DFT results

r²SCAN run on KNa2Cl3 [No. 164] finished: computed E_gap = 5.80 eV
HSE run on C8H12N2NiO4S2 [No. 4] finished: computed E_gap = 5.01 eV
HSE run on NaAcP2S6 [P-1] finished: computed E_gap = 3.90 eV
HSE run on CsLa2Ag3S5 [No. 63] finished: computed E_gap = 2.70 eV
HSE run on wurtz-kesterite Ag2ZnSiS4 finished: computed E_gap = 2.96 eV; vs expt.: optical gap = 3.28 eV
r²SCAN run on TiGeSi [Fdd2] finished: computed E_gap = 0.00 eV
r²SCAN run on V3Ga2Al [Cmmm] finished: computed E_gap = 0.00 eV
r2SCAN+rVV10 run on Ra2CuCl6 [P21/c] finished: computed E_gap = 1.20 eV
GW (G₀W₀@r2SCAN) run on barium hypomanganate [No. 166] finished: computed E_gap = 3.35 eV
HSE run on Cu2MgCr4S8 [R-3m] finished: computed E_gap = 0.98 eV
HSE run on dicesium dimolybdate [No. 12] finished: computed E_gap = 5.16 eV
HSE run on CsNiRhBr6 [No. 149] finished: computed E_gap = 3.09 eV
r²SCAN run on Ba4Pd4Ga [No. 86] finished: computed E_gap = 0.00 eV
HSE run on orthorhombic bismuth metasilicate [No. 36] finished: computed E_gap = 4.02 eV
HSE run on MnPa2SeS4 [No. 12] finished: computed E_gap = 0.42 eV
r2SCAN+rVV10 run on NiBi2 [No. 62] finished: computed E_gap = 0.00 eV
HSE run on La6As2Se3S [C2/m] finished: computed E_gap = 0.00 eV
r2SCAN+rVV10 run on NbP2NCl12 [No. 15] finished: computed E_gap = 2.73 eV
r²SCAN run on CeAcSbO2 [I4mm] finished: computed E_gap = 0.00 eV
HSE run on CaSc2HfO6 [R3] finished: computed E_gap = 6.34 eV
HSE run on Li2HgP4O12 [No. 14] finished: computed E_gap = 5.26 eV
GW (G₀W₀@r2SCAN) run on barium lutetium tantalate [No. 225] finished: computed E_gap = 5.56 eV
r²SCAN run on Sc5Si2Te2 [Cmce] finished: computed E_gap = 0.00 eV
HSE run on ordered Na1.5Li0.5PbO3 [No. 12] finished: computed E_gap = 2.73 eV